According to HSE06, Ca4Nb2O9 (space group P-3c1) has a ΔHf of -3.06 eV atom⁻¹.

At the HSE06 level, In2Te2Se (space group Cc) shows a calculated VBM–CBM gap of 1.73 eV.

At the a learned potential, Reuss's bound at 300 K, on a structure that the potential relaxed and DFT didn't level, cubic yttrium phosphide (space group Fm-3m) shows a KR (300 K, MLIP) of 91.7 GPa.

At the r2SCAN level, the rhombohedral Tl6Hg (14-50) surface (space group R-3) shows a γ_surf of 0.31 J/m².